Crystal, Space group, Case, Method, Remark, Result
Pb₂(BO₃)F, "P6₃/m, #176", at a temperature of 300 K, r²SCAN, -, phonon frequency below which 50% of the heat is carried 24 cm⁻¹; phonon frequency below which 90% of the heat is carried 135 cm⁻¹
defect chalcopyrite CdGa₂Te₄, -, -, r2SCAN+rVV10 and r2SCAN, -, most intense Raman peak 103 cm⁻¹; percent area of the most intense Raman band 52; scattering efficiency of the most intense Raman band 10000 ×10⁻⁹ per cm per sr; Raman efficiency summed over all modes 19000 ×10⁻⁹ per cm per sr; Tr(ε_∞)/3 8.70
Zn₂SiF₈, "C2/m, #12", -, r²SCAN, -, Zn RMS displacement per axis at 0 K 0.044 angstrom; Si RMS displacement per axis at 0 K 0.042 angstrom; F RMS displacement per axis at 0 K 0.060 angstrom
UO2(H2AsO4)2·H2O, C2/c, electrons, HSE06 + SOC, "The electrons are so heavy that they may hop rather than move in bands, which the calculation assumes", "S (600 K, doping 1e+18 cm⁻³) -814 μV K⁻¹; S (600 K, doping 1e+19 cm⁻³) -616 μV K⁻¹; S (600 K, doping 1e+20 cm⁻³) -417 μV K⁻¹; S (600 K, doping 1e+21 cm⁻³) -214 μV K⁻¹"